amorphous InGaZnO4 generated with a cooling rate of 270 K/ps, Ga atom (neighbours O at 1.83, 1.85, 1.85 and 1.86 Å; nearest metal Zn at 3.13 Å; 3.06 Å from the defect) at interstitial H (charge 0; as H on metal; nearest metals Zn at 1.7 Å, In at 2.1 Å, Ga at 2.7 Å, Zn at 2.8 Å and Ga at 3.0 Å)
functional: LAK on r2SCAN geometries
remark: a learned potential made the glass; the structure isn't a minimum in HSE06; this form is never the stable one in HSE06
spin-up minus spin-down s-electron count in the atomic PAW sphere: -0.002 electrons
p-orbital spin population in the atom's PAW sphere: -0.003 electrons
n_d↑ − n_d↓ in the atom's PAW sphere: 0.001 electrons